First-principles data

At the PET-OMat-S+D3(BJ) (machine-learned potential) level, a neutral phosphorus vacancy (V_P) (site 2 of 4) in monoclinic B7P4AsSb2 (space group No. 8) (28-site supercell, all Δμ = 0 relative to the elemental phases) (remark: doubtful: the cell, or its vacuum, may be too small for this result) shows a formation energy of 5.95 eV.
At the SOGGA11 level, a neutral Pd-on-S antisite in PdPS (space group P213) (24-atom cell, from the pure elements) (remark: doubtful: it includes the strain energy of another functional's geometry) shows a formation energy of 0.94 eV.
According to r2SCAN+SOC, a neutral aluminum vacancy (V_Al) (site 1 of 6) in monoclinic Al6N4PSb (space group No. 8) (24-site supercell, all Δμ = 0 relative to the elemental phases) (remark: doubtful: it includes the strain energy of another functional's geometry) has a formation energy of 2.40 eV.
According to DFT (r2SCAN), a neutral selenium vacancy (V_Se) in tetragonal CuGaSnSe4 (space group No. 82) (35-site supercell, all Δμ = 0 relative to the elemental phases) has a formation energy of 1.86 eV.
According to BEEF-vdW, a neutral tantalum vacancy (V_Ta) in tetragonal TaZnAl2 (space group No. 123) (32-site supercell, all Δμ = 0 relative to the elemental phases) has a formation energy of -0.24 eV.
At the BLYP level, a neutral oxygen interstitial defect (O_i) in rhombohedral Sr4CaAl9 (space group No. 166) (28-site supercell, all Δμ = 0 relative to the elemental phases) (remark: doubtful: it includes the strain energy of another functional's geometry) shows a formation energy of -4.57 eV.
At the DFT-PBEsol level, a neutral cobalt vacancy (V_Co) (site 6 of 6) in monoclinic Co3Cu2 (space group No. 8) (30-atom host supercell, Cu-rich regime) shows a formation energy of 1.73 eV.
At the hybrid DFT (HSE06) level, a neutral indium antisite on the platinum site (In_Pt) (next to 1 Hf, 3 In, 4 Pt and 3 Sc) in hexagonal ScHfPt4In2 (space group No. 187) (32-site supercell, all Δμ = 0 relative to the elemental phases) (remark: doubtful: it includes the strain energy of another functional's geometry) shows a formation energy of 1.05 eV.
According to DFT (r2SCAN), a neutral Pt-on-Pd antisite in ScPt5Pd2 (space group I4/mmm) (32-atom cell, from the pure elements) has a formation energy of 0.03 eV.
At the DFT-PBEsol level, a neutral rubidium antisite on the gold site (Rb_Au) in rhombohedral Rb3K2AuBi2 (space group No. 166) (32-site supercell, all Δμ = 0 relative to the elemental phases) shows a formation energy of 1.66 eV.
At the PET-OMat-S (machine-learned potential) level, a neutral Ti vacancy (12-fold site) in Ti6CoS2 (space group P31m) (27-atom cell, from the pure elements) shows a formation energy of 1.69 eV.
According to hybrid DFT (HSE06), a neutral Zr-on-Fe antisite in Fe2ZrO5 (space group Cmcm) (48-atom cell, from the pure elements) (remark: doubtful: it includes the strain energy of another functional's geometry) has a formation energy of -4.65 eV.
At the DFT-PBEsol level, a neutral zinc antisite on the ruthenium site (Zn_Ru) (next to 6 Ru, 6 Si and 2 Zn) in monoclinic Ru6ZnSi5 (space group No. 12) (24-site supercell, all Δμ = 0 relative to the elemental phases) shows a formation energy of 2.04 eV.
According to r2SCAN+D3(BJ), a neutral vanadium antisite on the tellurium site (site 2 of 4) in hexagonal TaV3Te8 (space group No. 187) (36-site supercell, all Δμ = 0 relative to the elemental phases) (remark: doubtful: it includes the strain energy of another functional's geometry) has a formation energy of 3.06 eV.
According to rMS-RPBEl, a neutral magnesium vacancy (V_Mg) (10-fold site) in hexagonal Mg6AuBi2 (space group No. 189) (27-site supercell, all Δμ = 0 relative to the elemental phases) (remark: doubtful: it includes the strain energy of another functional's geometry) has a formation energy of 1.29 eV.
According to DFT (LDA), a neutral oxygen self-interstitial (O_i) in trigonal CaFeTeO6 (space group No. 149) (27-site supercell, all Δμ = 0 relative to the elemental phases) (remark: doubtful: it includes the strain energy of another functional's geometry) has a formation energy of 1.79 eV.
According to PET-MAD-S 1.6 (machine-learned potential), a neutral hydrogen interstitial defect (H_i) in hexagonal Au6AgSn (space group No. 187) (24-site supercell, all Δμ = 0 relative to the elemental phases) has a formation energy of 0.80 eV.
According to optB86b-vdW, a neutral lead vacancy (V_Pb) (next to 7 F) in hexagonal Pb7F12Cl2 (space group No. 174) (42-site supercell, all Δμ = 0 relative to the elemental phases) (remark: doubtful: it includes the strain energy of another functional's geometry) has a formation energy of 6.17 eV.
According to r2SCAN+D3(BJ), a neutral Pt vacancy (site 4 of 4) in HfPt4Se9Te (space group P3m1) (45-atom cell, from the pure elements) has a formation energy of 3.82 eV.
At the MACE-MPA-0 (machine-learned potential) level, a neutral O interstitial in Ba2Mg3Zn (space group R-3m) (24-atom cell, from the pure elements) shows a formation energy of -4.72 eV.
According to MACE-MPA-0 (machine-learned potential), a neutral oxygen interstitial defect (O_i) in monoclinic Y3Ir2Ga9 (space group No. 12) (28-site supercell, all Δμ = 0 relative to the elemental phases) has a formation energy of -2.68 eV.
According to DFT (r2SCAN), a neutral nickel vacancy (V_Ni) in rhombohedral SrNi2As2O8 (space group No. 148) (52-site supercell, all Δμ = 0 relative to the elemental phases) has a formation energy of 4.18 eV.
According to DFT-PBEsol, a neutral bromine vacancy (V_Br) in rhombohedral CsSrBr3 (space group No. 148) (30-site supercell, all Δμ = 0 relative to the elemental phases) has a formation energy of 4.13 eV.
At the r2SCAN+rVV10 level, a neutral O interstitial in SnSiO3 (space group R-3) (30-atom cell, from the pure elements) (remark: doubtful: it includes the strain energy of another functional's geometry) shows a formation energy of -1.00 eV.